- CaNbVO$_{6}$ in P1: HSE computed band gap E$_{g}$ 4.04 eV
- Pb$_{2}$IrO$_{4}$ in I4/mmm: r²SCAN computed band gap E$_{g}$ 0.00 eV
- Lu$_{2}$InSi$_{2}$ in Immm, keeping the Lu$_{2}$AlSi$_{2}$ lattice: HSE computed band gap E$_{g}$ 0.00 eV
- UCu$_{2}$P$_{2}$O$_{10}$ in C2/m, biaxially strained by +3% in the (010) plane, cell otherwise fixed: HSE computed band gap E$_{g}$ 3.68 eV
- Nb3Fe8Zn in P3m1: HISS (remark: not the ground state) computed band gap E$_{g}$ 0.00 eV
- In$_{2}$O$_{3}$ in C2/m, at p = 10 GPa: GGA-PBEsol computed band gap E$_{g}$ 0.87 eV [experimental value: In2O3 (Ia-3) at ambient pressure: band gap 2.6 eV (298 K, indirect)]
- SbGa$_{3}$Se$_{4}$Te$_{2}$ in Cm: evGW0@r²SCAN computed band gap E$_{g}$ 1.51 eV
- TiCo$_{4}$Ge$_{3}$ in I4/mmm: optB86b-vdW+SOC computed band gap E$_{g}$ 0.00 eV
- La4Zn2In in R-3m: GGA-PBEsol computed band gap E$_{g}$ 0.00 eV
- Hf2Co2SiGe3 in Amm2: HSE computed band gap E$_{g}$ 0.00 eV
- La2Ti2O5Se2 in I4/mmm, on the lattice of La2Hf2O5Se2: HSE computed band gap E$_{g}$ 1.39 eV
- C$_{6}$H$_{3}$I$_{3}$ in P2$_{1}$2$_{1}$2$_{1}$, at p = 6 GPa: DSH computed band gap E$_{g}$ 3.94 eV